| Formula | Case | Method | Remark | r(F_ads–Al_surf) [Å] | z coordinate relative to the highest non-hydrogen atom of the slab without adsorbate [Å] |
|---|---|---|---|---|---|
| bare AlN(10-10) | F atom (bonded to Al of the surface) of reacted HF (split into F (on Al) and H (on N)), coverage 1.08 per nm² | r2SCAN+rVV10 | other products may be lower | 1.67 | 1.7 |